Crystal; Method; Remark; Result
the reaction Al(CH3)2* → Al(CH3)* + CH3* on Al/Rh-terminated RhAl(110); harmonic transition-state theory on RPBE//rev-vdW-DF2; -; "lg(k_fwd/s⁻¹) at 200 °C 10.3; lg(k_fwd/s⁻¹) at 300 °C 10.7; lg(k_fwd/s⁻¹) at 400 °C 11.0; log10 of the site-normalized backward rate constant in s⁻¹ at unit coverages, 300 °C 8.4"
dissociation step CHOH(ad) → CH(ad) + OH(ad) on β-Mo2N(001) with mixed Mo/N termination; harmonic transition-state theory on r2SCAN+rVV10//rev-vdW-DF2; "the same calculation in rev-vdW-DF2 missed its lab check on barriers; the program warned about an electronic state; the saddle has no imaginary mode on a rigid slab"; "lg(k_fwd/s⁻¹) at 200 °C 10.8; lg(k_fwd/s⁻¹) at 300 °C 11.2; lg(k_fwd/s⁻¹) at 400 °C 11.4"
elementary step *H2O + *O → 2 *OH over Pt(111); harmonic transition-state theory on r2SCAN+rVV10//rev-vdW-DF2; the same calculation in rev-vdW-DF2 missed its lab check on barriers; "log10 of the forward rate constant in s⁻¹ at 200 °C, per site at unit coverages 5.3; log10 of the forward rate constant in s⁻¹ at 300 °C, per site at unit coverages 6.4; log10 of the forward rate constant in s⁻¹ at 400 °C, per site at unit coverages 7.2"
CH3CH2C(C)O* + O* → CH3CHC(C)O* + OH* step on the (321) surface of Mo; harmonic transition-state theory on rev-vdW-DF2; this method missed its lab check on barriers; "log10 of the forward rate constant in s⁻¹ at 200 °C, per site at unit coverages 0.4; log10 of the forward rate constant in s⁻¹ at 300 °C, per site at unit coverages 2.6; log10 of the forward rate constant in s⁻¹ at 400 °C, per site at unit coverages 4.1; log10 of the site-normalized backward rate constant in s⁻¹ at unit coverages, 300 °C 7.3"